compound	space group	system	theory	remark	result
rutile GeO2	P42/mnm	interstitial Pt	r2SCAN with HSE06 band edges	a further charge may be stable; a lower state may be missing	highest stable charge q 4 e; lowest stable charge state 0.00 e
zinc orthostannate (Zn<sub>2</sub>SnO<sub>4</sub>)	P4<sub>1</sub>22	iridium-for-zinc substitution (IrZn), on the 4a site with 6 O neighbours at a mean 2.13 Å	r2SCAN with HSE06 band edges	a further charge may be stable	highest stable charge q 3 e; lowest stable charge state 0.00 e
ordered In<sub>0.75</sub>Al<sub>0.25</sub>As	P-43m	calcium-for-aluminum substitution (CaAl), an ordered alloy	DD-RSH-CAM	a further charge may be stable; this method missed its lab check	highest stable charge q 0.00 e; lowest stable charge state -1 e
InAl3P4	P-43m	Se on P's site, an ordered alloy	HSE06 hybrid DFT	a further charge may be stable; this method missed its lab check	highest stable charge q 1 e; lowest stable charge state 0.00 e
α-bismuth selenide	-	chlorine interstitial (Cl<sub>i</sub>)	HSE06 hybrid DFT	a lower state may be missing; this method missed its lab check	highest stable charge q 1 e
ordered Ga<sub>0.875</sub>Al<sub>0.125</sub>As	F-43m	calcium-for-gallium substitution (CaGa), an ordered alloy, on the 24g site with 4 As neighbours at a mean 2.46 Å	DD-RSH-CAM	this method missed its lab check	highest stable charge q 0.00 e; lowest stable charge state -1 e
bromellite (beryllium oxide)	-	iron interstitial (Fe<sub>i</sub>)	HSE06 hybrid DFT	a lower state may be missing; a further charge may be stable; the guest may have taken a host atom's site; this method missed its lab check	highest stable charge q 3 e
B-tantalum pentoxide	C2/c	cobalt-for-tantalum substitution (CoTa)	HSE06 hybrid DFT	a further charge may be stable; this method missed its lab check	highest stable charge q 6 e; lowest stable charge state -3 e
Mg3CdTe4	P-43m	Ag on Cd's site, an ordered alloy	r2SCAN+rVV10 with HSE06 band edges	a further charge may be stable; this method missed its lab check	highest stable charge q 0.00 e; lowest stable charge state -1 e
ordered AlSb<sub>0.125</sub>As<sub>0.875</sub>	F-43m	strontium-for-aluminum substitution (SrAl), an ordered alloy, on the 16e site with 4 As neighbours at a mean 2.48 Å	HSE06 hybrid DFT	a further charge may be stable; not checked against measurements	highest stable charge q 0.00 e; lowest stable charge state -1 e
ordered Ga<sub>0.5</sub>Al<sub>0.5</sub>Sb	P-4m2	vanadium-for-gallium substitution, an ordered alloy	HSE06 hybrid DFT	this method missed its lab check	highest stable charge q 0.00 e; lowest stable charge state -1 e
c-boron arsenide	-	argon interstitial (Ar<sub>i</sub>)	r2SCAN with HSE06 band edges	the carriers may be the host's own; a lower state may be missing	highest stable charge q 1 e; lowest stable charge state 0.00 e
ceria (CeO<sub>2</sub>)	-	potassium interstitial (K<sub>i</sub>)	r2SCAN with HSE06 band edges	a lower state may be missing; a further charge may be stable	highest stable charge q 1 e; lowest stable charge state 0.00 e
ordered GeSe<sub>0.75</sub>S<sub>0.25</sub>	P-1	oxygen interstitial (O<sub>i</sub>), an ordered alloy	r2SCAN+rVV10 with HSE06 band edges	a further charge may be stable; a lower state may be missing	highest stable charge q 0.00 e; lowest stable charge state -2 e
cubic Sc2O3	Ia-3	Pt on Sc's site, on the 24d site with 6 O neighbours at a mean 2.12 Å	HSE06 hybrid DFT	a charge may not be stable; the carriers may be the host's own	highest stable charge q 3 e
tellurantimony (antimony telluride)	-	cobalt-for-antimony substitution (CoSb)	HSE06 hybrid DFT	a further charge may be stable; this method missed its lab check	highest stable charge q 0.00 e
zinc-blende GaP	F-43m	Se on P's site	HSE06 hybrid DFT	this method missed its lab check	highest stable charge q 1 e; lowest stable charge state 0.00 e
cubic lanthanum oxide	-	platinum interstitial (Pt<sub>i</sub>)	r2SCAN with HSE06 band edges	a lower state may be missing; a further charge may be stable	highest stable charge q 4 e
ordered Mg<sub>0.5</sub>Zn<sub>0.5</sub>O	Pmc2<sub>1</sub>	cobalt-for-zinc substitution (CoZn), an ordered alloy	r2SCAN with HSE06 band edges	a further charge may be stable; this method missed its lab check	highest stable charge q 2 e; lowest stable charge state 0.00 e
Aurivillius-phase strontium bismuth tantalate	Cmc2<sub>1</sub>	indium-for-bismuth substitution (InBi)	r2SCAN with HSE06 band edges	a further charge may be stable	highest stable charge q 0.00 e
ordered In<sub>0.25</sub>Al<sub>0.75</sub>As	P-43m	iron-for-aluminum substitution (FeAl), an ordered alloy	HSE06 hybrid DFT	this method missed its lab check	highest stable charge q 0.00 e; lowest stable charge state -1 e
2H-molybdenum diselenide	-	gadolinium-for-molybdenum substitution (GdMo)	HSE06 hybrid DFT	not checked against measurements	highest stable charge q 0.00 e
MgZn3Se4	P-43m	interstitial Ti, an ordered alloy	r2SCAN with HSE06 band edges	a lower state may be missing; a charge may not be stable; a further charge may be stable	highest stable charge q 4 e
ordered Hf<sub>0.5</sub>Zr<sub>0.5</sub>O<sub>2</sub>	P2<sub>1</sub>	silver-for-hafnium substitution (AgHf), an ordered alloy	HSE06 hybrid DFT	-	highest stable charge q 1 e; lowest stable charge state -3 e